[DFT (LDA)] (112̄0) AlInPAs surface in P3m1, no. 156, 10.3 Å thick film: ionization potential = 5.3 eV
[SCAN] (001) CsSi surface in Cmcm, no. 63, 9.7 Å thick film: density of electronic states g(E) within roughly 0.2 eV on either side of the Fermi level = 0.673 states/eV per atom
[DFT (PBE)] (010) TiZrSi₂ surface in Pmc2₁, no. 26, 15.5 Å thick film: workfunction = 3.7 eV
[DFT (LDA)] ZnMg₄O₅ in Immm, no. 71: lattice constant a = 2.955 angstrom, length of lattice vector b = 4.173 angstrom, lattice parameter c = 14.75 angstrom, D_calc = 4.428 g/cc, average nearest-neighbor distance ⟨dNN⟩ = 2.079 angstrom, min. internuclear distance = 2.069 angstrom